Calculated properties

Within r²SCAN, La$_{2}$MnPt$_{4}$Si$_{3}$ in P-4m2, No. 115 is found to have an electrons per atom (filled shells, La 5d) of 2.2, a band centre from the Fermi level (filled shells, La 5d) of -2.90 eV, an electrons per atom (filled shells, La 4f) of 0.2, a band centre from the Fermi level (filled shells, La 4f) of -2.40 eV, an electrons per atom (filled shells, Mn 3d) of 5.5 and a band centre from the Fermi level (filled shells, Mn 3d) of -3.36 eV.

Within r²SCAN, K$_{4}$CaSi$_{3}$O$_{9}$ in Ama2, No. 40 is found to have an electrons per atom (filled shells, K 3p) of 6.0, a band centre from the valence band top (filled shells, K 3p) of -11.80 eV, an electrons per atom (filled shells, Si 3p) of 0.9, a band centre from the valence band top (filled shells, Si 3p) of -3.96 eV, an electrons per atom (filled shells, O 2p) of 5.2 and a band centre from the valence band top (filled shells, O 2p) of -2.15 eV.

La2SnAs4 in P-4m2 was studied in r2SCAN+rVV10, where its electrons per atom (filled shells, La 5d) equals 2.1, its electrons per atom (filled shells, La 4f) equals 0.2, its band centre from the Fermi level (filled shells, La 4f) equals -2.06 eV, its electrons per atom (filled shells, Sn 5s) equals 1.6, its band centre from the Fermi level (filled shells, Sn 5s) equals -7.02 eV and its electrons per atom (filled shells, Sn 5p) equals 2.1.

C$_{12}$H$_{11}$N$_{3}$O$_{4}$ in P2$_{1}$, No. 4 was studied in r2SCAN+rVV10, where its electrons per atom (filled shells, N 2p) equals 3.2 and its band centre from the valence band top (filled shells, N 2p) equals -6.34 eV.

Within r2SCAN+rVV10, Cs2RbSn2Br7 in I4/mmm is found to have an electrons per atom (filled shells, Cs 5p) of 6.0, a band centre from the valence band top (filled shells, Cs 5p) of -9.12 eV, an electrons per atom (filled shells, Rb 4p) of 6.0, a band centre from the valence band top (filled shells, Rb 4p) of -12.07 eV, an electrons per atom (filled shells, Sn 5s) of 1.9 and a band centre from the valence band top (filled shells, Sn 5s) of -6.11 eV.

Within r2SCAN+U, VSb$_{3}$(PO$_{4}$)$_{6}$ in P1, No. 1 is found to have an electrons per atom (filled shells, P 3p) of 1.0, a band centre from the valence band top (filled shells, P 3p) of -7.30 eV, an electrons per atom (filled shells, O 2p) of 4.9 and a band centre from the valence band top (filled shells, O 2p) of -4.96 eV.

YPd2Bi in Pmmn was studied in r²SCAN, where its electrons per atom (filled shells, Bi 6p) equals 3.5 and its band centre from the Fermi level (filled shells, Bi 6p) equals -3.61 eV.

Within r2SCAN+rVV10, LaYTe$_{2}$ in R3m, No. 160 is found to have an electrons per atom (filled shells, Te 5p) of 4.4 and a band centre from the Fermi level (filled shells, Te 5p) of -4.10 eV.